Simulation summary

With r²SCAN, we obtain for CaLaMgTaO6 [Pc] a cohesive energy with spin-orbit coupling of 6.62 eV/atom. With r²SCAN, we obtain for Na2CrHf2S6 [C2/m] a cohesive energy with spin-orbit coupling of 4.80 eV/atom. Calculations on Hf2ON2 [P21/m] with r²SCAN yield a cohesive energy with spin-orbit coupling of 7.25 eV/atom. With r²SCAN, we obtain for NaZnHf2F11 [C2/m] a cohesive energy with spin-orbit coupling of 5.28 eV/atom. Calculations on Mg3PtH6 [Cmc21] with r²SCAN yield a cohesive energy with spin-orbit coupling of 2.68 eV/atom. With r²SCAN, we obtain for Be4WO7 [F-43m] a cohesive energy with spin-orbit coupling of 6.27 eV/atom. With r²SCAN, we obtain for Mg3Ir2H12 [Cm] a cohesive energy with spin-orbit coupling of 3.10 eV/atom. With r²SCAN, we obtain for K2OsO2Cl4 [I4/mmm] a cohesive energy with spin-orbit coupling of 3.73 eV/atom. With r²SCAN, we obtain for beta-tungsten silicide a cohesive energy with spin-orbit coupling of 5.85 eV/atom. With r²SCAN, we obtain for Sc2HfS5 [Cmcm] a cohesive energy with spin-orbit coupling of 5.56 eV/atom. Calculations on RbNaHfF6 [P-31c] with r²SCAN yield a cohesive energy with spin-orbit coupling of 5.11 eV/atom. Calculations on RbPt3AlO8 [Cm] with r²SCAN yield a cohesive energy with spin-orbit coupling of 4.62 eV/atom.